- CdYZn4 [P6/mmm, #191], constrained to the MgYZn4 lattice: r2SCAN ρ_0λ along c 13.34 10⁻¹⁶ Ω m²
- Ta6CN5 [R32, #155]: PBEsol elastic modulus C33 853.4 GPa, elastic modulus C44 235.2 GPa, ν_H 0.223, speed of sound (longitudinal, polycrystalline) 6.666 km s⁻¹, transverse acoustic velocity v_T in polycrystalline form 3.980 km s⁻¹, Debye characteristic temperature from elastic data 594.7 K
- MgHg6Se5Te2 [R3m]: HSE06 calculated band-gap energy 0.00 eV
- Mg2Cd2SeTe3 [Fmm2]: CAM-B3LYP calculated band-gap energy 4.69 eV
- Si5C2Ge3 [R3m, #160], at p = 8 GPa: r2SCAN DOS within ~0.2 eV of E_F 0.130 states/eV per atom
- ZrVS4 [Cm, #8]: rVV10 net magnetic moment μ 0.19 Bohr magnetons per atom
- In3Al2P2As3 [Imm2]: PBEsol harmonic average of the effective mass of holes over crystal directions 0.141 mₑ, G_H 33.29 GPa, Hill Young's modulus E_H 85.62 GPa, ν_H 0.286, empirical-model Hv 5.027 GPa
- W3Ge [Pm-3n, #223]: PBEsol V/N 15.1 Å³ per atom
- Zn2Cd3Te5 [I-4m2, #119]: vdW-DF2 G_H 13.58 GPa, Hill Young's modulus E_H 35.96 GPa, elastic modulus C11 51.43 GPa, elastic modulus C12 18.85 GPa, elastic modulus C13 29.97 GPa, elastic modulus C33 47.16 GPa
- K2NaSb [F-43m, #216]: MACE-MPA-0 (machine-learned potential) bulk modulus 13 GPa
- Ta3NbCo4Si4 [P-43m, #215]: r2SCAN average electronic part of the relative permittivity 18.51, direction-averaged n(0) 4.303, double refraction (n_e − n_o) 0.000
- FeC2N2Se2 [C2/m]: HSE06 (remark: not the ground state) calculated band-gap energy 2.47 eV